formula  system  functional  remark  result
GaAs (110) surface, OH:Ga = 1:1 and H:As = 1:1 in the top layer, OH on Ga and H on As  reaction O-H* + AlMe3 → O-AlMe2* + CH4 (first ligand exchange), 1.35 nm² cell  ωB97M-V//r²SCAN+rVV10  r2SCAN+rVV10 missed its lab check on barriers  barrier height referenced to the adsorbed state 0.91 eV; apparent activation energy (TS relative to the separated reactants) -0.65 eV; reverse activation barrier measured from the adsorbed final state 2.22 eV
solid Os(C11H17)(C7H5F6) (C11H17 has SMILES CCc1c(C)c(C)[c-](C)c1C, C7H5F6 has SMILES C=C(C=C([CH2-])C(F)(F)F)C(F)(F)F)  molecular crystal, space group P21, 2 formula units per primitive cell, hypothetical packing copied from the Ru analogue  PBE0-D4//rev-vdW-DF2  the same calculation in rev-vdW-DF2 missed its lab check on differences between like compounds  sublimation energy excluding zero-point and thermal contributions 88.5 kJ mol⁻¹; sublimation enthalpy at 298 K from the static energy with a −2RT correction 83.5 kJ mol⁻¹; D4 dispersion contribution to the static sublimation energy 110.0 kJ mol⁻¹
the reaction Hf(MeCp)2N* → Hf(MeCp)2* + N* on Hf/N-terminated HfN(100)  -  RPBE//rev-vdW-DF2  this method puts whole depositions too far uphill; an adsorbate's ring lies on the surface, and has nearly left its metal  reaction energy for separately adsorbed reactants and products 2.02 eV
gaseous WO2(OH)(OtBu)  name: (tert-butoxo)(hydroxo)dioxotungsten  G0W0@ωB97X-D3(BJ)//ωB97X-D3(BJ)  not checked against measurements  E$_{B}$ of occupied level 19 (numbered from the HOMO, degenerate levels grouped) 28.0 eV; E$_{B}$ of occupied level 20 (numbered from the HOMO, degenerate levels grouped) 31.3 eV